Calculated properties

Within DFT (r2SCAN), AgAlS2 (space group P3m1) is found to have a mass fraction released as S in the first step of 8.1 %.
Within DFT (r2SCAN), AgRh2S4 (space group Fd-3m) is found to have a mass fraction released as S in the first step of 3.6 %.